Within SCAN+rVV10, monoclinic lanthanum iron rhodium germanide La2FeRhGe4 [Pm] is found to have a density of states N(E) averaged over approximately EF ± 0.4 eV of 0.425 states/eV per atom.